DFT results

crystal; symmetry; case; theory; remark; result; experiment
SiTe; C2; 2D slab, layer count 2; HSEsol; -; computed minimum direct band gap 1.134 eV; -
YZrCu₂Ga₂; P-6m2; -; GGA-PBEsol; -; wavenumber of the lowest-lying optical phonon at the Brillouin zone centre (negative if imaginary) 77.40 cm-1; -
SrSc₂In₃; P4/mmm; -; DFT-LDA; -; computed E_gap 0.00 eV; -
Bi4Ge3O12; I-43d; Se substituting for Bi, 1 in 8; r²SCAN; -; "computed largest energy gap near the Fermi level 3.588 eV; computed gap between the highest occupied and lowest unoccupied levels 0.000 eV"; undoped Bi4Ge3O12 (eulytite, I-43d): band gap = 4.1 eV (298 K, approximate value)
Ga9NAs8; P31m; neutral H interstitial, 36-atom cell; HSE; doubtful; "total spin magnetic moment of the cell 0.500 Bohr magnetons; maximum local spin moment 0.129 Bohr magnetons"; -
RbKNaLiTe2; Pmm2; -; GGA-PBEsol; -; computed E_gap 2.13 eV; -
MgZn₃Si₂O₈; Imm2; neutral O monovacancy (V_O) (next to 1 Mg, 2 Si and 1 Zn), supercell of 28 atoms; GGA-PBEsol; -; "computed largest energy gap near the Fermi level 1.972 eV; computed gap between the highest occupied and lowest unoccupied levels 1.972 eV"; -
ordered Ta₀.₅Nb₀.₅Au(010) surface; Cmm2; slab thickness = 4.2 Å; r²SCAN; -; density of states within about 0.2 eV of the Fermi energy 0.616 states/eV per atom; -
BaSrPt; P3m1; -; SevenNet-0 (machine-learned potential); without LO-TO splitting; highest Γ-point phonon frequency 100 cm-1; -
SrIrZnO5; C2/c; Ga substituting for Zn, 1 in 4; HSE; doubtful: the cell isn't fully relaxed; ΔE_sub -1.85 eV; -
Sc₃Se; Cmcm; -; HSE; -; density of states within about 0.2 eV of the Fermi energy 0.722 states/eV per atom; -
YbBi₂O₄I; P4/mmm; neutral Yb monovacancy (V_Yb), supercell of 32 atoms; TM; -; density of states within about 0.4 eV of the Fermi energy 0.743 states/eV per atom; -
Ta₂Pt₉Ni; P4/mmm; neutral Pt-on-Ta antisite (Pt_Ta), supercell of 24 atoms; r²SCAN; -; "mean radial shift ⟨Δr⟩ of the defect's first neighbours (negative if inward) 0.029 angstrom; max. displacement of host atoms 0.109 angstrom"; -
MgZn₂S₃(100) surface; Cmc2₁; slab thickness = 17.4 Å; TASK; -; CBM depth below vacuum 2.21 eV; -
SrCO₃; P2₁/m; -; DFT-LDA; -; direction-averaged hole mass mh (harmonic mean) 2.017 m_e; -
CdHfF₆; -; (001) surface slab, roughly 8 angstroms thick; optPBE-vdW; -; computed minimum direct band gap 5.329 eV; -
Ti₅Te; Cmmm; -; r2SCAN+SOC; -; density of states within about 0.2 eV of the Fermi energy 1.157 states/eV per atom; -
La₃CrO; Pm-3m; -; MACE-MPA-0 (machine-learned potential); -; atomic volume 26.6 A^3/atom; -
PtTe₂; P-3m1; substitutional Ge on the Pt site (Ge_Pt), on 1 of 9 sublattice sites; r2SCAN+SOC; -; density of states within about 0.4 eV of the Fermi energy 0.341 states/eV per atom; -
Mg₆InGa₅(010) surface; C2/m; slab thickness = 6.4 Å; HSEsol; -; density of states within about 0.2 eV of the Fermi energy 0.399 states/eV per atom; -
NbIr; P4/mmm; Rh substituting for Nb, 25% Rh; GGA-PBEsol; -; density of states within about 0.4 eV of the Fermi energy 0.578 states/eV per atom; -
Y₄P₃Se; I4/mmm; neutral P self-interstitial (Pᵢ), 32 atoms per supercell, pure elements as reference; BLYP; doubtful: it includes the strain energy of another functional's geometry; formation energy 3.85 eV; -
ScRu₂Ge₂; I4/mmm; neutral Ge monovacancy (V_Ge), supercell of 25 atoms; r²SCAN; -; "mean radial shift ⟨Δr⟩ of the defect's first neighbours (negative if inward) -0.546 angstrom; max. displacement of host atoms 1.176 angstrom"; -
MgSc2SnO6; P-3m1; (10-10) surface, 11.6 Å film; GGA-PBEsol; -; computed minimum direct band gap 1.405 eV; -
WAl5; P6322; Ba substituting for W, 1 in 8; r²SCAN; -; "a 4.930 angstrom; unit-cell parameter c 8.997 angstrom; average distance from the impurity site to the 12 nearest atoms 2.996 angstrom; relative change in volume per atom 4.434 %"; -
Ag6InSb; Pmm2; neutral Ag-on-In antisite, 32-atom cell; HSE; -; density of states within about 0.4 eV of the Fermi energy 0.227 states/eV per atom; -
Li₄HfTi₃Rh₄Pb₄; P-43m; -; HSE; -; "energy at which optical absorption first reaches 10 per micrometre 1.968 eV; reflectance (589 nm) 54.40 %; n(589 nm) 6.297; absorption index k at 589 nm 1.411; n(193 nm) 1.520; absorption index k at 193 nm 2.535"; -
In2Ga2STe5; Cm; neutral Ga vacancy (site 2 of 2), 30-atom cell, from the pure elements; MACE-MPA-0+D3(BJ) (machine-learned potential); -; formation energy 1.62 eV; -
HgZn₂S₃(11-20) surface; P3m1; slab thickness = 3.9 Å; HISS; -; CBM depth below vacuum 3.38 eV; -
β-MoGe2; I4/mmm; Sb substituting for Ge, 1 in 18; vdW-DF3-opt1; -; density of states within about 0.4 eV of the Fermi energy 0.276 states/eV per atom; -
ordered MnP₀.₂₅Sb₀.₇₅; Pm; -; MACE-MPA-0 (machine-learned potential); -; atomic volume 18.1 A^3/atom; -
Sr₆PtBi₂; P-62m; neutral Pt-on-Bi antisite (Pt_Bi), supercell of 27 atoms; HSE; -; density of states within about 0.4 eV of the Fermi energy 0.476 states/eV per atom; -